| compound | symmetry | theory | result |
|---|---|---|---|
| BaAu3Tl3 | Pmmn | SevenNet-l3i5 (machine-learned potential) | Hill-averaged shear modulus G_H 6.56 GPa; VRH-averaged elastic modulus E 18.44 GPa; highest Γ-point phonon frequency of the simulation cell 89.20 cm⁻¹; Poisson's ratio (Voigt–Reuss–Hill average) 0.406; longitudinal wave velocity of the polycrystalline aggregate 1.914 km/s; speed of sound (shear waves, polycrystal) 0.763 km/s |
| BeAg2SnTe3S | P1 | PET-OMat-S (machine-learned potential) | Hill-averaged shear modulus G_H 17.35 GPa; VRH-averaged elastic modulus E 45.96 GPa; highest Γ-point phonon frequency of the simulation cell 510.8 cm⁻¹; formation energy referenced to the I-4 phases of BeAg2SnS4 and BeAg2SnTe4 12.96 meV/atom; Poisson's ratio (Voigt–Reuss–Hill average) 0.325; longitudinal wave velocity of the polycrystalline aggregate 3.470 km/s |